Computed values

## 180° DW on (010) in o-Hf$_{0.889}$Y$_{0.056}$Nb$_{0.056}$O$_{2}$ (Pca21), with the tetragonal pattern kept and the polar layers in register, one random arrangement of 216 sites
LDA on r²SCAN+rVV10 geometries results
remark: not checked against measurements; a lower form on the path isn't counted
DW energy: 392 mJ/m²